First-principles data

tetragonal AgCuBeGeS4 (space group #82)
functional: LDA
formation energy: -0.53 eV per atom